GGA-PBE gives an atomically thin sheet of antimony telluride (strained -2% along both in-plane axes) an E_vac − E_VBM of 4.81 eV.
GGA-PBE gives a sheet of VReS4 (+4.5% uniaxial strain along a shortest lattice vector, other dimensions held) an E_vac − E_VBM of 5.58 eV.
SCAN predicts that a sheet of BiSbSeTe2 (+2% biaxial strain in its plane) has an E_vac − E_VBM of 5.45 eV.
GGA-PBE gives an atomically thin sheet of gallium nitride an E_vac − E_VBM of 5.30 eV.
HSE gives a sheet of MoSeTe (+1% biaxial strain in its plane) (remark: doubtful) an E_vac − E_VBM of 5.96 eV.
PBE+D3 predicts that an atomically thin sheet of As2SeS2 has an E_vac − E_VBM of 5.71 eV.
SCAN gives an atomically thin sheet of ordered In0.5Ga0.5Se (strained +4% along both in-plane axes) (remark: doubtful: the cell isn't fully relaxed) an E_vac − E_VBM of 6.02 eV.
BLYP predicts that an atomically thin sheet of PtSnSe4 has an E_vac − E_VBM of 5.29 eV.